{"formula": "Pt4NiCo3Se16", "sg": "P1", "xc": "r²SCAN", "remark": "doubtful: it includes the strain energy of another functional's geometry", "energy of mixing from CoPtSe4 and NiPtSe4 in the P1 structure [meV/atom]": -5.818}